Calculated properties

Calculations on FeInY₂ [P4/mmm] with r2SCAN meta-GGA yield a ratio of absorption cross-section to particle volume for a small sphere suspended in water at wavelengths of 400 to 700 nm of 12 μm²/μm³ and a ratio of absorption cross-section to particle volume for a small sphere suspended in water at wavelengths of 700 to 1350 nm of 7.7 μm²/μm³.